Simulation summary

Compound, Symmetry, System, Functional, Result
WSi5C6, "P3m1, No. 156", -, GFN1-xTB (tight binding), electronic density of states near the Fermi level (within about 0.4 eV) 0.207 states/eV per atom; G_VRH 109.6 GPa; Hill Young's modulus EH 277.0 GPa; C11 344.9 GPa; C12 122.6 GPa; C13 102.2 GPa
MgCdSc8Zr2, I4/mmm, +1.6% biaxial strain in the (110) plane, DFT-LDA, electronic density of states near the Fermi level (within about 0.4 eV) 1.502 states/eV per atom
AuAg2Zn, "C2/m, No. 12", -, PBEsol+D3(BJ), electronic density of states near the Fermi level (within about 0.4 eV) 0.290 states/eV per atom
TaNb5Mo4Rh2, "I4/mmm, No. 139", -, r²SCAN, electronic density of states near the Fermi level (within about 0.4 eV) 0.662 states/eV per atom; highest zone-center phonon frequency of the computed cell 265.3 cm⁻¹; ΔE_mix vs. P4/mmm Ta3Mo2Rh and P4/mmm Nb3Mo2Rh 1.094 meV atom⁻¹